First-principles data

Q: What does one-shot HSE06 on r2SCAN+rVV10 orbitals and geometries give for a free-standing (001) film of 6 cation layers cut from antipolar orthorhombic (Pbca) ZrO2 (indexed on a 10.1 × 5.3 × 5.1 Å cell, bare, doped with 1 Ti for Zr per 53 Å² cell, dopants in the outermost cation layer) (remark: the same calculation in r2SCAN+rVV10 missed its lab check)?
A: The segregation energy from the film's middle (negative if favorable) is -1.035 eV per Ti.